Computed values

Crystal & Symmetry & Method & Remark & Result \\
\hline
SrCuZn & No. 129 & DFT-HSE06 & - & near-Fermi-level density of states (DOS, window half-width ≈ 0.2 eV) 0.531 states/eV per atom \\
RuSn & No. 221 & DFT (LDA) & without LO-TO splitting & ω$_{max}$(Γ) 168 cm-1 \\